{"compound": "ScBr2I", "space_group": "C2/m", "system": "sheet, 2 layers", "method": "HSE06+D3", "cleavage energy [J/m2]": 0.13}